DFT results

Crystal, Case, Theory, Remark, "Binding energy (positive if bound) relative to 2 separate atoms of interstitial F 4.9 Å into the amorphous SiO2, Fermi level at the VBM of amorphous ZrO2 [eV]", "Energy gained by binding 2 separate interstitial F atoms from 4.9 Å into a-SiO2 (positive if bound), E_F at the middle of the a-ZrO2 band gap [eV]"
an O vacancy with added 2 F near the interface of amorphous ZrO2 on amorphous SiO2, 0.3 Å into the amorphous ZrO2 from interface 1, DFT-r2SCAN, one site in one model; a lower structure may be missing; not checked against measurements, 5.59, 5.59